Computed values

surface reaction cod* + O* → cyclo[CCH2CH2CHCHCH2CH2CH]* + OH* on the (100) facet of Ir, cod: 1,5-cyclooctadiene / harmonic transition-state theory on optB88-vdW//rev-vdW-DF2 (remark: the same calculation in rev-vdW-DF2 missed its lab check on barriers) / lg(kf/s⁻¹) at 200 °C, site-normalised, unit coverages 5.4 / lg(kf/s⁻¹) at 300 °C, site-normalised, unit coverages 6.7 / lg(kf/s⁻¹) at 400 °C, site-normalised, unit coverages 7.6 / log₁₀(k_−1/s⁻¹), reverse step, per site with θ = 1 for each reacting adsorbate, T = 300 °C 5.3
dissociation of adsorbed H2O2 into 2 OH* on Rh(111) precovered with 1.9 EtCp nm⁻², 1.57 nm² cell / harmonic transition-state theory on rev-vdW-DF2 (remark: this method missed its lab check on clean surfaces' barriers) / log10 of the forward rate constant in s⁻¹ at 200 °C 13.0 / log10 of the forward rate constant in s⁻¹ at 300 °C 13.1 / log10 of the forward rate constant in s⁻¹ at 400 °C 13.1 / log₁₀(k_−1/s⁻¹), reverse step, per site with θ = 1 for each reacting adsorbate, T = 300 °C -11.0
reaction Co(acac)3* + H* → Co(acac)2* + Hacac* on Co/Si-terminated CoSi2(110), Hacac: acetylacetone (enol), acac: acetylacetonate / harmonic transition-state theory on optB88-vdW//rev-vdW-DF2 (remark: the same calculation in rev-vdW-DF2 missed its lab check on barriers; only an estimate, as no saddle converged) / lg(kf/s⁻¹) at 200 °C, site-normalised, unit coverages 3.5 / lg(kf/s⁻¹) at 300 °C, site-normalised, unit coverages 5.3 / lg(kf/s⁻¹) at 400 °C, site-normalised, unit coverages 6.6 / log₁₀(k_−1/s⁻¹), reverse step, per site with θ = 1 for each reacting adsorbate, T = 300 °C -8.2
ligand dissociation Al(acac)(CH3)2* → Al(acac)(CH3)* + CH3* on the Mo(321) surface, acac: acetylacetonate / harmonic transition-state theory on RPBE//rev-vdW-DF2 / log10 of the forward rate constant in s⁻¹ at 200 °C 12.9 / log10 of the forward rate constant in s⁻¹ at 300 °C 13.1 / log10 of the forward rate constant in s⁻¹ at 400 °C 13.1 / log₁₀(k_−1/s⁻¹), reverse step, per site with θ = 1 for each reacting adsorbate, T = 300 °C 8.7 / log10 of the reactive sticking probability at 300 °C 0.0